compound & space group & method & incompressibility [GPa] \\
\hline
Ni₂SnI₆ (nickel tin iodide) & R3m, no. 160 & r2SCAN+rVV10 & 19 \\